Calculated properties

MgCu$_2$SnTe$_3$Se (space group Cm) / PET-OMat-S (machine-learned potential) / bulk modulus: 45 GPa
In$_3$P$_2$As (space group I$\bar{4}$m2) / DFT-PBEsol / bulk modulus: 63 GPa
V-Ru compound VRu$_3$ (space group Pm$\bar{3}$m) / hybrid DFT (HSE06) / bulk modulus: 322 GPa
Mg2Ag4Si2SeS7 (space group Pm) / DFT-PBEsol / bulk modulus: 61 GPa
V-Ir-Zn compound VIr$_2$Zn (space group P4/mmm) / hybrid DFT (HSE06) / bulk modulus: 231 GPa
ordered Ca$_{0.5}$Sr$_{2.5}$As$_2$ (space group P$\bar{3}$m1) / DFT-PBEsol / bulk modulus: 37 GPa
Al2BiSbO8 (space group Immm) / HSE12 / bulk modulus: 223 GPa
Nb$_4$CP$_2$N (space group P$\bar{3}$m1) / PET-OMat-S (machine-learned potential) / bulk modulus: 203 GPa
ordered Ba$_{1.5}$Sr$_{0.5}$Au$_2$Sn (space group C2) / SevenNet-l3i5 (machine-learned potential) / bulk modulus: 36 GPa
ordered AgIn$_{0.5}$Ga$_{0.5}$O$_2$ (space group R$\bar{3}$m), (1+1) SL / DFT-PBEsol / bulk modulus: 136 GPa
hafnium zirconium carbide HfZr$_3$C (space group Pm$\bar{3}$m) / PET-OMAD-S (machine-learned potential) / bulk modulus: 125 GPa
tin platinum germanide SnPtGe (space group F$\bar{4}$3m) / AM05 / bulk modulus: 119 GPa
ZrAuCl6 (space group P-1) / rVV10 / bulk modulus: 26 GPa
magnesium hafnium oxide MgHf$_2$O$_5$ (space group Cmcm) / MACE-MPA-0 (machine-learned potential) / bulk modulus: 133 GPa
La-Au-Pt compound LaAu$_2$Pt$_3$ (space group Cmmm) / MACE-MPA-0 (machine-learned potential) / bulk modulus: 136 GPa
PdCuNiSn2 (space group P3m1) / DFT-PBEsol / bulk modulus: 126 GPa
La2Co5PtAl4 (space group Cmmm) / PET-OMat-S (machine-learned potential) / bulk modulus: 121 GPa
Fe2MnCo5Al4 (space group I4/mmm) / MACE-MPA-0 (machine-learned potential) / bulk modulus: 165 GPa
Zn$_6$S$_3$Te$_2$Se (space group C2) / PET-OMat-S (machine-learned potential) / bulk modulus: 55 GPa
Rb$_2$CaClI$_3$ (space group Immm) / DFT-PBEsol / bulk modulus: 15 GPa
ordered Ba$_{0.2}$Sr$_{0.8}$Te (space group C2/m) / MACE-MPA-0 (machine-learned potential) / bulk modulus: 33 GPa
Nb-Ru-Ir compound Nb$_3$Ru$_4$Ir (space group I4/mmm) / DFT-PBEsol / bulk modulus: 265 GPa
CaGeF$_6$ (space group Fm$\bar{3}$m) / PET-MAD-S 1.6+D3(BJ) (machine-learned potential) / bulk modulus: 66 GPa
ordered Sr$_{0.75}$Ca$_{0.25}$Cl$_2$ (space group I4/mmm) / HSE12s / bulk modulus: 38 GPa
rock-salt CaO (space group Fm-3m) / AFQMC / bulk modulus: 115 GPa [measured: bulk modulus 105.9 GPa (lime, adiabatic, ultrasonic)]
Mg4SnSiO8 (space group F-43m) / PET-OMAD-S (machine-learned potential) / bulk modulus: 158 GPa
AgGeSb (space group P63mc) / MACE-MPA-0 (machine-learned potential) / bulk modulus: 44 GPa
Sr$_2$TeF$_2$ (space group I4/mmm) / PET-MAD-S 1.6 (machine-learned potential) / bulk modulus: 52 GPa
C54 RuAl$_2$, P = 8 GPa / DFT-PBEsol / bulk modulus: 214 GPa
ordered ZrTe$_{0.25}$Se$_{0.75}$ (space group I4mm) / rVV10 / bulk modulus: 55 GPa
Ge$_2$P$_3$N (space group P2$_1$) / DFT-PBEsol / bulk modulus: 69 GPa
Hf2TaNb5S12 (space group P1) / DFT-PBEsol / bulk modulus: 67 GPa